## tetragonal PrOs₄B₄ [P4₂/nmc]
PBE results
V/N: 12.3 Å^3/atom

## AlNbO4 [Cmcm]
PBE results
V/N: 12.2 Å^3/atom